compound  system  method  remark  ground-state QTAIM charge of Hf [e]  net Bader charge of the core-ionized hafnium atom, core-hole charge included [e]
F/a-HfO2 at 6.7 F atoms nm⁻²  surface Hf atom (bonded to 7 O, and to F of the adsorbate; 3.8 Å below the adsorbate-free surface's top heavy atom) beside intact adsorbed BF3, adsorbed at a surface density of 0.84 × 10¹⁴ per cm²  r²SCAN on r²SCAN+rVV10 geometries  one small patch, and a learned potential made the glass; the surface is metastable, as it has a lower form  2.67  2.80